compound	symmetry	method	result
Rb2GeF6	P-3m1	r2SCAN+rVV10	shear modulus 19 GPa; Young's modulus 47 GPa
ordered LiCd$_{0.5}$Zn$_{0.5}$P	R3m	DFT-r2SCAN	calculated least direct gap 1.43 eV